DFT results

Sr2InIO6 (space group C2/m, #12)
functional: r2SCAN meta-GGA
In 5s orbital occupancy per atom: 0.5
occupied In 5s band centre relative to the VBM: -6.48 eV
In 5p orbital occupancy per atom: 0.7
occupied In 5p band centre relative to the VBM: -4.82 eV
I 5p orbital occupancy per atom: 2.0
occupied I 5p band centre relative to the VBM: -7.25 eV

Ti4NiSi (space group P4/mcc, #124)
functional: r2SCAN meta-GGA
Ti 3d orbital occupancy per atom: 2.9
mean energy of the filled titanium 3d states measured from the Fermi level: -1.34 eV
Ni 3d orbital occupancy per atom: 8.8
mean energy of the filled nickel 3d states measured from the Fermi level: -2.63 eV
Si 3p orbital occupancy per atom: 3.2
mean energy of the filled silicon 3p states measured from the Fermi level: -3.41 eV

Ba2P (space group Pnnm)
functional: r2SCAN+rVV10
Ba 5p orbital occupancy per atom: 6.0
mean energy of the filled barium 5p states measured from the Fermi level: -14.01 eV
P 3p orbital occupancy per atom: 5.0
mean energy of the filled phosphorus 3p states measured from the Fermi level: -1.64 eV

Mg2Ir3Sn (space group R-3m, #166)
functional: r2SCAN meta-GGA
Ir 5d orbital occupancy per atom: 8.2
mean energy of the filled iridium 5d states measured from the Fermi level: -2.74 eV
Sn 5s orbital occupancy per atom: 1.4
mean energy of the filled tin 5s states measured from the Fermi level: -8.72 eV
Sn 5p orbital occupancy per atom: 3.0
mean energy of the filled tin 5p states measured from the Fermi level: -4.53 eV